Computed values

The gallium-silicon pair (Ga_Zr–Si_Zr) in m-zirconia (charge -1, atom: Si with 4 O at 1.65 to 1.68 Å, part of the defect) was studied in DFT-r2SCAN, where its ground-state q_Bader(Si) equals 3.19 e. The carbon-fluorine pair (C_Si–F_C) in 4H-silicon carbide (4H polytype, charge -1, on the C site with 4 Si at 1.88 to 1.90 Å and the Si site with 4 C at 1.89 to 1.90 Å, atom: Si with 1 F at 1.62 Å and 3 C at 1.83 to 1.86 Å, 1.6 Å from the defect) was studied in DFT-r2SCAN, where its ground-state q_Bader(Si) equals 2.85 e and its Δq_Bader(Si) relative to the pristine bulk equals 0.11 e. Within r²SCAN on r²SCAN+rVV10 geometries, a Si atom (bonded to 3 Cl and Si) of intact adsorbed Si2Cl6 on bare monoclinic HfO2(-111) (coverage 0.76 per nm²) (remark: at best metastable, as a reacted form is lower) is found to have a Bader atomic charge q(Si) in the electronic ground state of 1.98 e, a Bader atomic charge q(Si) in the core-hole final state, hole charge counted of 1.32 e and a ΔN_Bader of the adsorbate (core-hole state minus ground state, overestimates charge transfer) of 0.18. A surface Si atom (bonded to O and 2 C, and to C of the adsorbate; 1.8 Å below the adsorbate-free surface's top heavy atom) beside reacted CO (turned into C2H3O (with CH3 from the slab, on Si)) on amorphous SiO2 bearing 2.1 trimethylsiloxy (OSiMe3) groups and 2.1 OH per nm² (coverage 0.69 × 10¹⁴ cm⁻²) was studied in r²SCAN on r²SCAN+rVV10 geometries (remark: one small patch, and a learned potential made the glass; the surface is metastable, as it has a lower form; other products may be lower), where its Bader atomic charge q(Si) in the electronic ground state equals 2.87 e and its Bader atomic charge q(Si) in the core-hole final state, hole charge counted equals 2.05 e.